Calculated properties

[r2SCAN+rVV10] amorphous SiO2 with 4.1 OH/nm², reaction Ru(chd)(CO)3 → Ru(chd)(CO)2* + CO (Ru(chd)(CO)3 = tricarbonyl(1,3-cyclohexadiene)ruthenium) at a full inhibitor layer of trimethoxy(propyl)silane (bound by Si(nPr)(OMe)3 + H* → SiC5H13O2* + CH4O; 2.8 per nm²), less one molecule per cell,, 1.45 nm² cell (remark: an unconfirmed saddle; one patch of a glass that a learned potential made; the slab has a lower form): QTAIM charge of the reacting O atom at the transition state = -1.49 e, QTAIM charge of the reacting Ru atom at the transition state = 0.84 e, QTAIM charge of the reacting C atom at the transition state = 1.11 e